- a-InGaZnO (In:Ga:Zn = 10:1:1), Ga atom (neighbours O at 1.81, 1.85 and 1.91 Å; nearest metal In at 3.09 Å; 2.0 Å from the defect) with the most spin in its sphere at an O vacancy (charge +1; the missing O was bonded to 2 In and 1 Ga; nearest metals Ga at 2.0 Å, In at 2.3 Å, In at 2.7 Å, Zn at 3.6 Å and Ga at 3.8 Å): LAK on r2SCAN geometries (remark: a learned potential made the glass; this form is never the stable one in HSE06) s-orbital spin population in the atom's PAW sphere 0.091 electrons, on-site p spin magnetisation within the PAW radius 0.092 electrons, d-projected spin population within the atomic PAW sphere 0.006 electrons
- gas-phase reaction MoPhCl5 → MoCl5 + Ph: a collision-limit estimate on ωB97M-V//PBE0-D3(BJ) (remark: not checked against measurements; unsure, as CCSD(T) disagrees) log10 of the upper limit to the high-pressure-limit rate constant (s⁻¹) at 200 °C 12.3
- an N vacancy near the interface of SiO2 on Si3N4, 6.2 Å into the amorphous Si3N4 from interface 2, at a site bonded to 3 Si: TASK (remark: one site in one model; a metastable level in HSE06; the glass itself may hold the carrier; a nearby site is lower; a lower state of another sort isn't counted; the same calculation in HSE06 missed its lab check) ε(+2/+1) − E_VBM, a-Si3N4 0.21 eV
- reorganized amorphous SiO2 surface with OH termination after HF adsorption to a coverage of 2.8 nm⁻², removal of one surface atom as H2O(g), surface unit cell of 1.45 nm²: RPBE//r2SCAN+rVV10 (remark: not checked against measurements; a rebuilt layer, which a real surface needn't reach; an upper bound; one patch of a glass that a learned potential made) energy required for removal at the least strongly held site found, any ligands being taken from the surface 0.11 eV